DFT results

According to rev-vdW-DF2, PtHg5 (space group P-62m) has an electronic DOS in a window of about ±0.2 eV centered on the Fermi energy of 0.336 states/eV per atom.